Simulation summary

Sn4V (space group I-42m, tetragonal) (uniaxially strained by +2% along [100], zero transverse strain) was studied in PBEsol, where its density of states within about 0.4 eV of the Fermi energy equals 0.625 states/eV per atom, its energy difference ΔE with respect to the unstrained lattice equals 2.220 meV per atom and its applied uniaxial stress (σ > 0 for tension) equals 1.581 GPa.
Within PBEsol+SOC, LaSi3 (space group Pm-3m, cubic) is found to have a density of states within about 0.4 eV of the Fermi energy of 0.522 states/eV per atom.
ordered Hf0.75Ti0.25TaSi (space group Amm2, orthorhombic) (+2% isotropic strain within the (001) plane) was studied in LDA, where its density of states within about 0.4 eV of the Fermi energy equals 0.572 states/eV per atom.
Within r²SCAN, NiSr2O3Cl (space group P4/nmm, tetragonal) is found to have a density of states within about 0.4 eV of the Fermi energy of 0.261 states/eV per atom, a spin polarisation in the vicinity of the Fermi level of 53.73 %, a polycrystalline shear modulus in the Voigt-Reuss-Hill approximation of 43.90 GPa, an isotropic Young's modulus in the Voigt–Reuss–Hill (VRH) scheme of 107.0 GPa, an elastic constant C11 of 161.7 GPa and an elastic constant C12 of 65.22 GPa.